Computed values

formula & space group & system & functional & remark & magnetic moment per atom [μB/atom] & lab value \\
\hline
TiSTe & #187 & at 6 GPa & r2SCAN+D3(BJ) & - & 0.04 & - \\
Fe2Ga & I4/mcm & - & PBEsol & - & 1.52 & - \\
Sr$_2$MnO$_2$Cl$_2$ & #139 & +0.8% axial strain in the [001] direction & r2SCAN & - & 0.71 & - \\
CrO$_2$ & #205 & - & r2SCAN & - & 0.67 & CrO2 (rutile, P42/mnm): saturation moment per atom = 0.67 μB (0 K) \\
Zr$_2$Co$_2$Ag & #12 & - & AM05 & - & 0.08 & - \\
BaIr & R-3m & at 6 GPa & r2SCAN+D3(BJ) & doubtful & 0.00 & - \\
TiAu2 & I4/mmm & - & LDA & - & 0.07 & - \\
PdNi2Ga & P4/mmm & -0.8% biaxial strain in the (110) plane & HSEsol & - & 0.28 & - \\
SrRuTeO$_6$ & #149 & - & r2SCAN & - & 0.22 & - \\
TiCo$_2$Pt & #123 & biaxial ε$_∥$ = -1.5%, (001) plane & r2SCAN & doubtful & 0.46 & - \\
WCu$_2$Ni & #123 & with the lattice vectors of WRu$_2$Ni & r2SCAN & - & 0.72 & - \\
VMn$_3$Ge$_2$C$_2$ & #156 & - & BEEF-vdW & - & 0.72 & - \\
defect chalcopyrite MnGa$_2$S$_4$ & - & biaxial ε$_∥$ = -3%, (001) plane & PBEsol & - & 0.71 & - \\
FeTaO$_4$ & #119 & (001) in-plane biaxial strain of -3.6%, no out-of-plane cell relaxation & r2SCAN & - & 0.00 & - \\
CeCuSeTe & #166 & - & PBEsol+SOC & - & 0.20 & - \\
L12 VPd$_3$ & - & +1.5% axial strain in the [111] direction & HSE06 & not the ground state; doubtful & 0.54 & - \\